formula; space group; case; method; remark; result
HfMoN2; P-6m2; -; PBE; -; D(E) averaged from about 0.2 eV below to about 0.2 eV above E_F 0.637 states/eV per atom
VReSe4; P-6m2; -; LDA; -; "D(E) averaged from about 0.2 eV below to about 0.2 eV above E_F 0.946 states/eV per atom; highest spin magnetic moment among all atomic sites 0.000 μB; degree of spin polarisation around E_F 7.70 %"
V2O5; Cmmm; in the unit cell of Ta2O5; PBE; -; D(E) averaged from about 0.2 eV below to about 0.2 eV above E_F 0.326 states/eV per atom
C5Si3; P3m1; -; PBEsol; -; D(E) averaged from about 0.2 eV below to about 0.2 eV above E_F 0.176 states/eV per atom
LiMgP; P4/nmm; -; PBEsol; doubtful; D(E) averaged from about 0.2 eV below to about 0.2 eV above E_F 0.050 states/eV per atom
dyscrasite (Ag3Sb); Pmm2; -; PBEsol+SOC; -; "D(E) averaged from about 0.2 eV below to about 0.2 eV above E_F 0.292 states/eV per atom; ⟨v_F⟩ 9.046 10⁵ m/s"
BaGa2Al2; Imm2; -; PBEsol; -; D(E) averaged from about 0.2 eV below to about 0.2 eV above E_F 0.250 states/eV per atom
Mo2Ru2NiSi4; P3m1; -; MS2; -; D(E) averaged from about 0.2 eV below to about 0.2 eV above E_F 0.621 states/eV per atom